corundum (alumina), Re_Al, optimal growth conditions for doping, Re at 0 eV and Al at -4.57 eV on a chemical-potential scale where the pure elements are 0; r2SCAN with HSE06 band edges (remark: not checked against measurements); formation energy with Fermi level at valence band top (charge +2) -3.43 eV; formation energy with Fermi level at valence band top (charge +1) -1.36 eV; formation energy with Fermi level at valence band top (charge 0) 3.45 eV; formation energy with Fermi level at valence band top (charge -1) 9.55 eV; formation energy with Fermi level at valence band top (charge -2) 16.74 eV; formation energy with Fermi level in mid gap 2.70 eV
4H-silicon carbide in P63mc, #186, Be_Si, 2b site, 4-fold coordinated by C, average neighbour distance 1.89 Å, at the chemical potentials giving the lowest formation energy, μ_Be = -0.43 eV and μ_Si = -0.59 eV referenced to the elements; r2SCAN with HSE06 band edges (remark: a lower state may be missing; not checked against measurements); formation energy with Fermi level at valence band top (charge -2) 5.74 eV; formation energy with Fermi level in mid gap 2.60 eV
triclinic HfZrO4 (HZO) in P-1, #2, As_i, ordered alloy, chemical potentials referenced to the elemental phases; HSE06 (remark: a lower state may be missing; an unsure finite-size correction; not checked against measurements); formation energy with Fermi level at valence band top (charge +5) -6.68 eV
monoclinic hafnium oxide, Pd_i, at the chemical-potential limit giving the lowest formation energy, Δμ(Pd) = 0 eV (elemental reference); r2SCAN with HSE06 band edges (remark: a lower state may be missing; not checked against measurements); formation energy with Fermi level at valence band top (charge +2) -1.69 eV; formation energy with Fermi level at valence band top (charge +1) 1.26 eV; formation energy with Fermi level at valence band top (charge 0) 4.32 eV; formation energy with Fermi level at valence band top (charge -1) 9.39 eV; formation energy with Fermi level at valence band top (charge -2) 14.01 eV; formation energy with Fermi level in mid gap 3.99 eV
A-lanthanum oxide, C_La, optimal growth conditions for doping, C at 0 eV and La at -4.71 eV on a chemical-potential scale where the pure elements are 0; r2SCAN with HSE06 band edges (remark: not checked against measurements); formation energy with Fermi level at valence band top (charge +1) -0.05 eV; formation energy with Fermi level at valence band top (charge -1) 7.77 eV; formation energy with Fermi level in mid gap 2.60 eV
monoclinic Al7 B1 N8 in Cm, #8, Zr_B, alloy with ordered site occupancies, growth conditions best suited to forming the defect, μ_Zr − μ_Zr(elemental) = -1.84 eV, μ_B − μ_B(elemental) = -0.68 eV; r2SCAN with HSE06 band edges (remark: the host itself is unstable; the chemical potentials are unsure; not converged with the cell's size; not checked against measurements); formation energy with Fermi level at valence band top (charge +1) -3.79 eV; formation energy with Fermi level at valence band top (charge 0) 0.46 eV; formation energy with Fermi level at valence band top (charge -1) 5.49 eV; formation energy with Fermi level in mid gap -1.24 eV
α-aluminum fluoride in R-3c, #167, O_i, at the chemical-potential limit giving the lowest formation energy, Δμ(O) = -1.1 eV (elemental reference); r2SCAN with HSE06 band edges (remark: a lower state may be missing; the guest may have taken a host atom's site; not checked against measurements); formation energy with Fermi level at valence band top (charge -2) 17.02 eV
monoclinic Al7 Ga1 N8 in Cm, #8, Ta_Ga, alloy with ordered site occupancies, growth conditions best suited to forming the defect, μ_Ta − μ_Ta(elemental) = -1.4 eV, μ_Ga − μ_Ga(elemental) = 0 eV; r2SCAN with HSE06 band edges (remark: not checked against measurements); formation energy with Fermi level at valence band top (charge +2) -3.36 eV; formation energy with Fermi level at valence band top (charge +1) 0.04 eV; formation energy with Fermi level at valence band top (charge 0) 4.12 eV; formation energy with Fermi level at valence band top (charge -1) 9.21 eV; formation energy with Fermi level at valence band top (charge -2) 14.76 eV; formation energy with Fermi level in mid gap 1.87 eV
wurtzite beryllium oxide, Mo_Be, optimal growth conditions for doping, Mo at 0 eV and Be at -2.78 eV on a chemical-potential scale where the pure elements are 0; r2SCAN with HSE06 band edges (remark: not checked against measurements); formation energy with Fermi level at valence band top (charge +1) 1.55 eV; formation energy with Fermi level at valence band top (charge 0) 7.02 eV; formation energy with Fermi level at valence band top (charge -1) 13.89 eV; formation energy with Fermi level at valence band top (charge -2) 22.27 eV; formation energy with Fermi level in mid gap 6.34 eV
ferroelectric lithium niobate in R3c, #161, Mo_i, atoms exchanged with reservoirs of the pure elements; HSE06 (remark: a lower state may be missing; a hybrid suits this metal reservoir poorly; not checked against measurements); formation energy with Fermi level at valence band top (charge +2) -5.30 eV; formation energy with Fermi level at valence band top (charge 0) 3.14 eV
monoclinic zirconia, Si_Zr, optimal growth conditions for doping, Si at -7.11 eV and Zr at -9.04 eV on a chemical-potential scale where the pure elements are 0; r2SCAN with HSE06 band edges (remark: not checked against measurements); formation energy with Fermi level at valence band top (charge 0) 2.71 eV; formation energy with Fermi level at valence band top (charge -1) 7.33 eV; formation energy with Fermi level at valence band top (charge -2) 12.21 eV; formation energy with Fermi level in mid gap 2.71 eV
InAl7N8 in Cm, Sb on Al's site, an ordered alloy, on the 2a site with 4 N neighbours at a mean 1.91 Å, with chemical potentials relative to the elements of -0.5 eV for Sb and -3.06 eV for Al; r2SCAN with HSE06 band edges (remark: the defect may not keep this charge in a larger cell; not checked against measurements); formation energy with Fermi level at valence band top (charge -2) 13.19 eV; formation energy with Fermi level at valence band top (charge -3) 18.36 eV